First-principles data

Crystal  Symmetry  Functional  Result
Rb2Sm2US6  C2/m  r²SCAN+rVV10  mean Bader charge (Rb) 0.82 e; mean Bader charge (Sm) 1.95 e; mean Bader charge (U) 2.14 e; mean Bader charge (S) -1.28 e
orthorhombic Fr$_{2}$S$_{3}$  Cmc2$_{1}$  r²SCAN+rVV10  mean Bader charge (Fr) 0.81 e; mean Bader charge (S) -0.54 e
orthorhombic KTlCu$_{2}$Br$_{4}$  I222  r²SCAN+rVV10  mean Bader charge (K) 0.85 e; mean Bader charge (Tl) 0.68 e; mean Bader charge (Cu) 0.45 e; mean Bader charge (Br) -0.60 e
LiY2Os  Fm-3m  r²SCAN  mean Bader charge (Li) 0.81 e; mean Bader charge (Y) 1.30 e; mean Bader charge (Os) -3.42 e
orthorhombic Hf$_{3}$Pt$_{4}$Si$_{4}$  Immm  r²SCAN  mean Bader charge (Hf) 1.71 e; mean Bader charge (Pt) -1.55 e; mean Bader charge (Si) 0.27 e
tetragonal NbMo$_{14}$Cr  P4/mmm  r²SCAN  mean Bader charge (Nb) 0.69 e; mean Bader charge (Mo) -0.07 e; mean Bader charge (Cr) 0.24 e
Pd4GaSn  Pnma  r²SCAN  mean Bader charge (Pd) -0.34 e; mean Bader charge (Ga) 0.63 e; mean Bader charge (Sn) 0.73 e
monoclinic Y$_{2}$Pt$_{3}$Al$_{9}$  C2/c  r²SCAN  mean Bader charge (Y) 1.45 e; mean Bader charge (Pt) -4.65 e; mean Bader charge (Al) 1.23 e